compound  system  functional  remark  result
gaseous BEtCl2  name: dichloro(ethyl)borane  binary-encounter-Bethe (BEB) theory on G0W0 levels//ωB97X-D3(BJ)  this method missed its lab check  peak electron-impact total ionization cross section (TICS) 14.4 Å²
gaseous YCp2H  name: bis(cyclopentadienyl)hydridoyttrium  binary-encounter-Bethe (BEB) theory on G0W0 levels//ωB97X-D3(BJ)  not checked against measurements  peak electron-impact total ionization cross section (TICS) 29.4 Å²; incident electron energy at maximum ionization cross section 69 eV
gaseous SnO2  name: tin dioxide  binary-encounter-Bethe (BEB) theory on G0W0 levels//ωB97X-D3(BJ)  this method missed its lab check  peak electron-impact total ionization cross section (TICS) 7.18 Å²
gaseous NHBr  name: bromohydridonitrogen  binary-encounter-Bethe (BEB) theory on Hartree-Fock orbitals with an ωB97M-V threshold  this method missed its lab check  peak electron-impact total ionization cross section (TICS) 5.97 Å²